Computed values

Ag solute at the fcc Cu Σ7 (321)[$\bar{1}$11] STGB, Cu-site substitution, solute areal density 4.18 nm⁻² | r2SCAN meta-GGA (remark: the solute changed the boundary's structure) | smallest distance between an silver atom and any copper atom 2.60 angstrom | net atomic charge of the Ag solute from Bader analysis -0.05 e | change in grain boundary normal expansion with respect to the clean boundary 0.16 angstrom